harmonic transition-state theory on optB88-vdW//rev-vdW-DF2 run on cyclo[CCHCHCH(O)CHCH]* → cyclo[CCCHCH(O)CHCH]* + H* on Ru(10-15) (remark: the same calculation in rev-vdW-DF2 missed its lab check on barriers) finished: 200 °C forward rate constant, log10(k/s⁻¹) = 5.9, 300 °C forward rate constant, log10(k/s⁻¹) = 7.2, 400 °C forward rate constant, log10(k/s⁻¹) = 8.1, lg(k_rev/s⁻¹) at 300 °C, site-normalised, unit coverages = 6.0